Simulation summary

1. WK3Br2Cl6 (space group C2/m): r²SCAN+U+rVV10 shifted to the HSE06 gap refractive index extrapolated to infinite wavelength 1.90, electronic part of the relative permittivity (ε_el) 3.60, real refractive index (589 nm) 1.85, birefringence in the long-wavelength limit 0.060, refractive-index anisotropy at 589 nm 0.125, energy at which direct absorption first reaches 1 per micrometre 1.46 eV
2. RaOHCl (space group Pnma): r2SCAN E_f -2.28 eV/atom